Relaxed structures from a DFT study of interstitial Ag at the perfect screw dislocation in ZnS (F-43m)

They can include metastable forms and reference structures, such as a clean host or a free molecule. Learned potentials proposed many of the starting structures, and made any amorphous part.

The defect in the dipole's cell (AgS288Zn288, charge -3), relaxed in r2SCAN:
577
Lattice="20.1315 -18.6379 1.9058 19.5898 18.6379 -1.9058 0 0 15.2456" pbc="T T T"
S 11.771 8.854 -0.814
Zn 27.187 9.752 -0.757
S 16.173 5.776 -0.581
S 22.775 5.866 -0.569
S 24.976 8.989 -0.614
Zn 13.964 9.638 -0.601
Zn 18.366 6.578 -0.525
S 18.369 8.91 -0.499
Zn 20.561 9.713 -0.5
S 13.966 11.961 -0.49
S 20.551 12.043 -0.36
Zn 16.144 12.773 -0.354
Zn 22.743 12.845 -0.418
S 22.698 15.172 -0.18
S 16.114 15.095 -0.073
Zn 18.285 15.91 -0.077
S 1.885 -0.373 0.177
Zn 4.067 0.43 0.221
Zn 37.188 0.364 0.264
Zn 11.911 -2.744 0.385
S 35.006 -0.441 0.362
S 8.473 -0.348 0.409
S 4.036 2.756 0.444
Zn 32.715 3.441 0.63
Zn 6.229 3.535 0.617
Zn 30.489 0.315 0.699
S 6.229 5.863 0.666
S 30.514 2.664 0.81
S 32.711 5.783 0.775
Zn 8.442 6.596 0.895
Zn 29.696 -5.927 0.999
S 29.722 -3.603 0.988
Zn 28.296 6.614 0.991
Zn 9.793 -5.756 1.117
S 10.662 2.675 1.067
Zn 26.08 3.543 1.14
S 28.289 8.951 1.119
Zn 10.653 9.654 1.057
Zn 10.638 0.343 1.17
S 12.869 5.759 1.17
S 26.082 5.875 1.178
S 7.589 -6.551 1.309
S 28.314 -0.448 1.269
Zn 12.872 3.424 1.283
Zn 15.066 6.544 1.315
Zn 21.67 6.62 1.347
S 15.07 8.874 1.315
Zn 23.867 9.751 1.312
S 9.801 -3.428 1.352
S 17.289 2.682 1.437
S 23.88 2.769 1.373
S 19.476 5.819 1.384
S 21.672 8.952 1.395
Zn 17.261 9.673 1.411
Zn 23.881 0.443 1.545
Zn 19.48 3.486 1.461
S 17.252 12.001 1.544
S 23.86 12.08 1.464
Zn 5.295 -2.658 1.646
S 15.131 -0.462 1.561
Zn 17.312 0.351 1.633
Zn 19.437 12.808 1.564
Zn 31.832 -2.764 1.734
S 21.699 -0.369 1.653
S 19.396 15.134 1.803
Zn 21.578 15.944 1.755
S 19.59 -3.516 2.002
Zn 21.75 -2.688 1.969
S 26.247 -3.445 2.13
Zn 15.244 -2.767 2.054
S 5.171 -0.35 2.111
S 38.307 -0.408 2.144
Zn 0.769 0.396 2.105
Zn 19.756 -15.148 2.321
S 17.504 -6.641 2.331
S 24.125 -6.564 2.348
Zn 19.692 -5.838 2.266
S 13.076 -3.56 2.295
Zn 33.839 0.317 2.307
Zn 7.35 0.448 2.318
S 17.565 -15.944 2.37
S 19.749 -12.817 2.425
Zn 21.945 -12.021 2.438
S 21.943 -9.69 2.419
Zn 17.519 -8.968 2.437
Zn 15.322 -12.085 2.525
Zn 24.144 -8.896 2.493
Zn 13.101 -5.872 2.54
Zn 26.329 -5.775 2.47
S 31.658 -0.502 2.5
S 33.831 2.66 2.506
S 7.34 2.769 2.535
S 15.324 -9.754 2.569
Zn 28.399 -2.624 2.561
S 28.571 -9.713 2.699
Zn 29.403 3.484 2.746
Zn 31.606 6.584 2.706
S 9.55 5.81 2.834
Zn 10.903 -8.917 2.852
S 30.792 -6.665 2.941
Zn 9.547 3.475 2.929
S 29.402 5.826 2.871
S 10.9 -6.584 2.976
S 27.176 2.811 3.036
Zn 11.758 6.559 3.047
S 11.759 8.89 2.99
Zn 27.143 0.497 3.096
Zn 24.981 6.646 3.105
Zn 27.188 9.75 3.052
Zn 6.474 -5.775 3.248
S 11.809 -0.519 3.216
S 13.982 2.641 3.216
S 16.176 5.776 3.232
S 22.782 5.857 3.243
S 24.98 8.979 3.194
Zn 13.957 9.66 3.207
Zn 32.974 -5.883 3.307
Zn 16.175 3.441 3.327
Zn 22.787 3.523 3.293
Zn 18.369 6.577 3.289
S 18.371 8.909 3.314
Zn 20.563 9.712 3.313
S 13.948 11.984 3.316
Zn 8.597 -2.614 3.405
S 24.968 -0.338 3.448
Zn 13.986 0.3 3.424
S 20.594 2.725 3.372
Zn 22.745 12.844 3.393
S 6.421 -3.441 3.503
S 20.553 12.042 3.451
Zn 16.132 12.778 3.453
S 32.925 -3.574 3.631
S 18.437 -0.415 3.565
Zn 20.623 0.394 3.566
S 22.699 15.172 3.628
Zn 35.092 -2.766 3.746
S 16.091 15.1 3.716
Zn 18.268 15.909 3.725
Zn 24.937 -2.658 3.846
S 22.794 -3.49 3.898
Zn 18.526 -2.733 3.91
S 16.353 -3.547 3.979
S 1.883 -0.374 3.988
Zn 4.065 0.431 4.032
Zn 37.167 0.354 4.075
S 20.867 -15.914 4.215
S 20.794 -6.611 4.188
Zn 16.4 -5.868 4.235
Zn 22.988 -5.805 4.223
Zn 11.916 -2.744 4.199
S 34.981 -0.448 4.172
S 8.475 -0.348 4.221
Zn 16.435 -15.19 4.294
Zn 23.059 -15.117 4.259
S 23.053 -12.788 4.346
Zn 18.629 -12.064 4.336
S 18.627 -9.734 4.341
Zn 20.821 -8.938 4.316
S 4.036 2.757 4.255
S 16.434 -12.855 4.415
S 25.251 -9.675 4.414
S 14.213 -6.652 4.435
S 27.45 -6.583 4.403
Zn 6.229 3.541 4.429
Zn 32.717 3.455 4.441
Zn 25.253 -12.003 4.463
Zn 14.215 -8.978 4.488
S 29.613 -3.452 4.527
Zn 30.445 0.353 4.499
S 6.232 5.87 4.478
Zn 27.462 -8.909 4.571
S 30.515 2.7 4.616
S 32.715 5.795 4.586
S 12.01 -9.718 4.728
Zn 29.631 -5.761 4.745
Zn 8.444 6.616 4.708
Zn 28.3 6.626 4.806
Zn 10.639 9.735 4.848
Zn 9.795 -5.757 4.928
S 10.663 2.678 4.877
S 28.292 8.962 4.931
S 28.24 -0.27 4.951
Zn 10.64 0.346 4.981
Zn 26.085 3.56 4.978
S 12.87 5.765 4.968
S 26.086 5.891 4.995
S 7.591 -6.552 5.119
Zn 12.873 3.43 5.089
Zn 15.065 6.554 5.122
S 15.068 8.885 5.118
Zn 23.872 9.746 5.12
S 9.806 -3.429 5.164
S 17.295 2.683 5.25
S 23.896 2.762 5.194
S 19.482 5.818 5.196
Zn 21.677 6.617 5.158
S 21.675 8.95 5.207
Zn 17.259 9.68 5.219
Zn 19.487 3.485 5.273
S 17.251 12.008 5.346
S 23.862 12.077 5.274
S 15.137 -0.46 5.375
Zn 17.32 0.352 5.449
Zn 23.927 0.429 5.385
Zn 19.437 12.811 5.37
Zn 5.296 -2.658 5.456
Zn 31.662 -2.736 5.522
S 21.736 -0.375 5.487
S 19.396 15.137 5.6
Zn 21.578 15.945 5.561
S 25.951 -3.551 5.718
S 19.624 -3.509 5.839
Zn 21.806 -2.697 5.837
Zn 15.252 -2.764 5.873
S 5.171 -0.35 5.921
S 38.302 -0.408 5.95
Zn 0.765 0.396 5.914
Zn 28.044 -2.515 5.957
Zn 19.749 -15.156 6.132
S 17.51 -6.636 6.146
Zn 19.698 -5.833 6.085
S 13.083 -3.556 6.11
Zn 33.816 0.323 6.115
Zn 7.35 0.449 6.128
S 17.558 -15.952 6.178
S 19.742 -12.826 6.235
Zn 21.937 -12.034 6.249
S 21.928 -9.706 6.229
S 24.084 -6.605 6.153
Zn 26.284 -5.801 6.237
Zn 15.327 -12.08 6.337
Zn 17.522 -8.964 6.25
Zn 24.126 -8.922 6.304
S 31.62 -0.463 6.299
S 33.836 2.671 6.314
S 7.34 2.77 6.345
S 15.328 -9.748 6.381
Zn 13.105 -5.868 6.353
S 28.572 -9.69 6.51
Zn 31.615 6.599 6.518
Zn 29.415 3.506 6.566
S 9.55 5.813 6.641
Zn 10.906 -8.91 6.664
S 30.753 -6.567 6.705
Zn 9.546 3.478 6.737
S 29.411 5.847 6.685
S 10.904 -6.578 6.788
Zn 11.759 6.566 6.84
S 11.758 8.895 6.765
S 27.197 2.826 6.861
Zn 24.984 6.654 6.923
Zn 27.19 9.754 6.866
S 11.81 -0.516 7.025
Zn 27.247 0.486 6.956
S 13.982 2.645 7.021
S 16.175 5.782 7.038
S 24.982 8.985 7.008
Zn 13.949 9.678 7.005
Zn 6.475 -5.776 7.058
Zn 32.949 -5.827 7.108
Zn 16.175 3.447 7.134
Zn 22.796 3.524 7.105
S 22.787 5.859 7.057
Zn 18.369 6.581 7.097
S 18.369 8.914 7.122
Zn 20.563 9.714 7.122
S 13.949 12.005 7.1
Zn 8.597 -2.614 7.216
Zn 13.986 0.304 7.232
S 20.601 2.726 7.186
Zn 22.744 12.843 7.203
S 6.421 -3.442 7.313
S 25.057 -0.339 7.281
S 20.551 12.044 7.26
Zn 16.134 12.794 7.254
S 32.889 -3.517 7.396
S 18.448 -0.41 7.38
Zn 20.636 0.395 7.38
S 22.696 15.171 7.436
Zn 35.074 -2.747 7.53
S 16.103 15.118 7.498
Zn 18.281 15.918 7.523
Zn 18.546 -2.729 7.736
Zn 25.145 -2.665 7.684
S 16.37 -3.539 7.797
S 22.923 -3.465 7.759
S 1.882 -0.374 7.796
Zn 4.065 0.431 7.842
Zn 37.171 0.363 7.881
S 20.867 -15.913 8.025
S 20.813 -6.597 8.004
Zn 16.409 -5.86 8.049
Zn 23.009 -5.785 8.036
Zn 11.916 -2.741 8.009
S 34.984 -0.431 7.971
S 8.474 -0.348 8.031
Zn 16.44 -15.185 8.104
Zn 23.058 -15.115 8.07
Zn 18.636 -12.057 8.147
Zn 20.831 -8.925 8.127
S 4.035 2.756 8.066
S 16.442 -12.848 8.226
S 23.055 -12.785 8.157
S 18.636 -9.725 8.153
S 25.256 -9.668 8.225
S 14.222 -6.643 8.248
S 27.46 -6.547 8.196
Zn 28.391 -2.356 8.196
Zn 6.228 3.538 8.24
Zn 25.256 -11.996 8.276
Zn 14.223 -8.968 8.3
Zn 30.569 0.41 8.326
Zn 32.754 3.49 8.253
S 6.228 5.865 8.29
Zn 27.462 -8.874 8.379
S 30.558 2.751 8.432
S 32.734 5.823 8.398
S 12.017 -9.705 8.54
Zn 8.438 6.608 8.517
Zn 29.687 -5.832 8.634
Zn 28.306 6.629 8.622
Zn 9.797 -5.754 8.74
S 10.662 2.678 8.685
S 28.295 8.965 8.746
Zn 10.673 9.621 8.687
Zn 10.637 0.346 8.789
Zn 26.096 3.566 8.792
S 12.866 5.767 8.77
S 26.09 5.897 8.813
S 7.593 -6.549 8.932
S 28.363 -0.084 8.899
Zn 12.871 3.432 8.894
Zn 15.06 6.558 8.926
S 15.062 8.89 8.917
Zn 23.872 9.746 8.935
S 9.806 -3.426 8.976
S 23.906 2.764 9.006
S 19.48 5.822 9.005
Zn 21.677 6.619 8.968
S 21.674 8.952 9.017
Zn 17.254 9.686 9.024
S 17.294 2.689 9.057
Zn 19.486 3.489 9.08
S 23.86 12.078 9.086
S 15.136 -0.456 9.182
Zn 23.95 0.429 9.176
S 17.247 12.016 9.152
Zn 19.435 12.816 9.179
S 29.864 -3.684 9.288
Zn 5.294 -2.659 9.265
S 21.757 -0.37 9.3
Zn 17.318 0.357 9.254
S 19.395 15.143 9.408
Zn 21.579 15.947 9.37
Zn 31.903 -2.765 9.459
S 19.67 -3.496 9.659
S 26.238 -3.432 9.662
Zn 15.252 -2.76 9.681
Zn 21.863 -2.691 9.655
S 5.17 -0.352 9.731
Zn 0.77 0.402 9.723
S 38.307 -0.399 9.757
Zn 19.756 -15.146 9.942
Zn 19.715 -5.821 9.897
S 13.084 -3.553 9.92
Zn 33.87 0.345 9.938
Zn 7.348 0.445 9.939
S 17.565 -15.941 9.989
S 19.753 -12.813 10.046
S 21.949 -9.684 10.039
S 17.526 -6.624 9.959
S 24.142 -6.558 9.962
Zn 15.344 -12.062 10.148
Zn 21.948 -12.015 10.059
Zn 17.535 -8.951 10.061
Zn 24.149 -8.884 10.11
Zn 26.351 -5.732 10.051
S 31.704 -0.466 10.125
S 33.856 2.687 10.13
S 15.34 -9.732 10.192
Zn 13.107 -5.865 10.165
S 7.338 2.766 10.156
S 28.572 -9.701 10.316
Zn 31.619 6.601 10.332
Zn 29.432 3.504 10.383
Zn 10.909 -8.906 10.477
Zn 9.545 3.469 10.549
S 9.548 5.803 10.452
S 29.416 5.845 10.501
S 30.834 -6.723 10.571
S 10.906 -6.574 10.601
S 11.777 8.842 10.615
S 27.196 2.863 10.704
Zn 11.766 6.522 10.668
Zn 24.985 6.647 10.743
Zn 27.189 9.752 10.68
S 11.805 -0.517 10.834
S 13.978 2.647 10.83
S 16.17 5.785 10.844
S 24.981 8.98 10.823
Zn 13.963 9.645 10.828
Zn 32.983 -5.874 10.936
Zn 6.474 -5.776 10.87
Zn 27.226 0.554 10.857
Zn 16.169 3.449 10.94
Zn 22.796 3.524 10.913
S 22.785 5.858 10.868
Zn 18.363 6.585 10.904
S 18.364 8.918 10.929
Zn 20.558 9.717 10.931
S 13.972 11.968 10.937
Zn 8.592 -2.615 11.027
Ag 28.246 -2.466 11.042
Zn 13.98 0.305 11.038
S 20.599 2.731 10.993
Zn 22.741 12.846 11.013
S 6.417 -3.442 11.124
S 25.048 -0.305 11.115
S 20.547 12.047 11.07
Zn 16.147 12.78 11.077
S 18.445 -0.406 11.184
Zn 20.632 0.401 11.177
S 22.693 15.174 11.248
S 33.063 -3.566 11.298
Zn 35.195 -2.739 11.37
S 16.144 15.103 11.354
Zn 18.31 15.918 11.352
Zn 18.547 -2.724 11.533
Zn 25.194 -2.617 11.533
S 16.371 -3.536 11.603
S 22.999 -3.45 11.597
S 1.883 -0.371 11.607
Zn 4.066 0.432 11.653
Zn 37.197 0.375 11.699
S 20.871 -15.907 11.836
S 20.837 -6.583 11.815
Zn 23.038 -5.781 11.842
Zn 11.909 -2.742 11.817
S 35.02 -0.427 11.796
S 8.472 -0.35 11.843
Zn 16.457 -15.17 11.918
Zn 23.062 -15.109 11.88
Zn 20.843 -8.914 11.937
Zn 16.412 -5.857 11.859
S 4.035 2.757 11.877
S 16.452 -12.836 12.039
S 23.058 -12.779 11.968
Zn 18.646 -12.046 11.959
S 18.648 -9.714 11.965
S 25.261 -9.66 12.034
S 27.483 -6.548 12.025
Zn 25.257 -11.991 12.085
Zn 14.226 -8.966 12.112
S 14.224 -6.641 12.059
Zn 30.524 0.326 12.125
Zn 6.228 3.538 12.05
Zn 32.732 3.459 12.064
S 6.228 5.866 12.1
Zn 27.472 -8.88 12.185
S 30.538 2.683 12.243
S 32.723 5.799 12.21
Zn 8.44 6.601 12.326
S 12.02 -9.703 12.353
Zn 29.739 -5.91 12.428
Zn 28.302 6.621 12.436
S 10.661 2.672 12.499
Zn 10.667 9.616 12.499
Zn 9.794 -5.755 12.552
S 28.348 -0.371 12.638
Zn 10.636 0.341 12.603
Zn 26.09 3.555 12.642
S 12.871 5.749 12.599
S 26.087 5.886 12.639
S 28.292 8.957 12.558
S 7.59 -6.551 12.744
S 29.889 -3.642 12.655
Zn 12.873 3.417 12.714
Zn 15.066 6.543 12.745
S 15.071 8.872 12.743
Zn 23.867 9.751 12.743
S 9.8 -3.427 12.787
S 23.893 2.77 12.826
S 19.474 5.825 12.813
Zn 21.67 6.622 12.775
S 21.669 8.955 12.826
Zn 17.26 9.676 12.843
S 17.286 2.69 12.864
Zn 19.477 3.493 12.884
S 23.857 12.081 12.896
S 15.126 -0.456 12.989
Zn 23.917 0.439 13.002
S 17.254 12.004 12.975
Zn 19.439 12.811 12.996
Zn 5.292 -2.658 13.078
S 21.733 -0.367 13.106
Zn 17.306 0.359 13.055
Zn 31.913 -2.777 13.24
S 19.403 15.137 13.239
Zn 21.584 15.945 13.19
S 19.661 -3.498 13.457
Zn 15.239 -2.762 13.481
Zn 21.846 -2.685 13.45
S 5.169 -0.351 13.543
Zn 0.779 0.403 13.538
S 26.321 -3.46 13.632
S 38.319 -0.4 13.576
Zn 19.715 -5.824 13.704
S 13.074 -3.557 13.727
Zn 33.857 0.329 13.747
S 17.574 -15.933 13.805
Zn 19.764 -15.14 13.755
S 17.525 -6.627 13.768
S 24.138 -6.565 13.782
Zn 7.348 0.445 13.751
S 19.755 -12.809 13.859
Zn 21.95 -12.015 13.871
S 21.949 -9.684 13.852
Zn 17.532 -8.956 13.872
Zn 24.15 -8.896 13.922
Zn 26.345 -5.804 13.894
S 31.685 -0.491 13.944
S 33.843 2.671 13.942
Zn 15.334 -12.073 13.96
S 15.336 -9.742 14.004
Zn 13.102 -5.868 13.974
S 7.338 2.766 13.967
S 28.571 -9.707 14.129
Zn 31.605 6.579 14.141
Zn 29.41 3.462 14.18
Zn 10.906 -8.912 14.289
Zn 28.508 -3.137 14.314
S 9.549 5.802 14.264
S 29.403 5.807 14.308
S 30.823 -6.715 14.392
S 10.902 -6.58 14.412
Zn 9.546 3.468 14.361
S 27.206 2.716 14.499
Zn 11.763 6.529 14.484
Zn 24.972 6.66 14.549
S 11.806 -0.519 14.649
Zn 27.23 0.356 14.582
Zn 32.988 -5.904 14.749
Zn 6.472 -5.775 14.682
S 13.98 2.641 14.651
Zn 22.772 3.535 14.722
Zn 8.592 -2.614 14.839
S 20.582 2.734 14.8
Zn 16.172 3.441 14.759
S 6.417 -3.441 14.936
S 25.019 -0.353 14.916
Zn 13.983 0.299 14.856
S 18.422 -0.41 14.988
Zn 20.601 0.406 14.98
S 33.019 -3.59 15.101
Zn 35.166 -2.753 15.187
Zn 18.511 -2.729 15.32
S 16.344 -3.546 15.403
S 22.942 -3.468 15.39
Zn 25.123 -2.649 15.424
S 20.872 -15.907 15.649
S 20.821 -6.595 15.626
Zn 16.447 -15.18 15.73
Zn 23.063 -15.112 15.693
Zn 16.4 -5.867 15.665
Zn 23.016 -5.794 15.661
S 23.055 -12.782 15.781
Zn 18.638 -12.054 15.771
S 18.64 -9.723 15.776
S 25.252 -9.67 15.85
Zn 20.835 -8.925 15.75
S 16.443 -12.845 15.851
Zn 25.254 -12 15.898
Zn 14.215 -8.979 15.921
S 14.214 -6.653 15.868
S 27.461 -6.584 15.86
Zn 27.464 -8.916 16.007
S 12.01 -9.723 16.163
